Calculated properties

crystal  space group  system  method  remark  result
Zr4VCN4  I4mm, no. 107  (110) surface plane, 4.5 Å thick layer  PBEsol  -  workfunction 2.6 eV
Ta2Pt3S2Se8  P-1, no. 2  Nb dopant on a Ta site, site fraction 1/4  SevenNet-0 (machine-learned potential)  doubtful: it includes the strain energy of another functional's geometry  energy of substitution 0.0 eV
Sr3CaGe2S8  C2, no. 5  -  LMBJ  -  electron effective mass 0.61 m0
intermetallic MgTi  P4/nmm, no. 129  -  PET-OMat-S (machine-learned potential)  -  formation energy 0.0 eV/atom